gaseous AlHFCl, name: chlorofluorohydridoaluminium; ωB97M-V without VV10//ωB97X-D3(BJ); total dipole moment: 1.27 D
gaseous [Nb(OEt)5]2; PBE0-D3(BJ); total dipole moment: 0.72 D; energy of the highest occupied molecular orbital: -7.14 eV; calculated E$_{gap}$ (HOMO-LUMO): 6.18 eV; ZPE correction to the electronic energy: 1855.9 kJ mol⁻¹; molar entropy under standard conditions of pressure, 298 K: 1108 J/(mol K); calculated harmonic wavenumber of the strongest IR absorption band: 1169 cm-1
gaseous Ni(iPrCp)2; PBE0-D3(BJ); total dipole moment: 0.41 D; energy of the highest occupied molecular orbital: -5.04 eV; calculated E$_{gap}$ (HOMO-LUMO): 4.19 eV; ZPE correction to the electronic energy: 883.0 kJ mol⁻¹; molar entropy under standard conditions of pressure, 298 K: 573 J/(mol K); calculated harmonic wavenumber of the strongest IR absorption band: 3043 cm-1
gaseous Hf(N(SiH3)2)(N(CH3)2)2Cp; ωB97X-D3(BJ); permanent dipole moment: 2.62 D